Computed values

Ca2Mg2PAsI2 (P2/m) was studied in LDA (remark: doubtful: the cell and its end members may not have kept one structure), where its energy relative to the composition-weighted average of Ca$_{4}$PAsI$_{2}$ and Mg$_{4}$PAsI$_{2}$ in their P2/m forms equals 2.240 meV atom⁻¹.